sample 10 of the contact of amorphous Ti0.50Si0.50 on silicon with Si replaced by B at plane 5, site 2 (4 Si neighbours) by r2SCAN meta-GGA => dopant-induced volume change -10.9 Å^3, E_res after dopant removal 0.00085 eV, residual volume change after dopant removal (absolute value) 0.047 Å^3
Ga for Si in the film (site 1, with 2 Ti and 4 Si as neighbours) at a contact of amorphous Ti0.50Si0.50 on Si, sample 6 by r2SCAN meta-GGA => dopant-induced volume change 3.24 Å^3, E_res after dopant removal 0.00052 eV, residual volume change after dopant removal (absolute value) 0.061 Å^3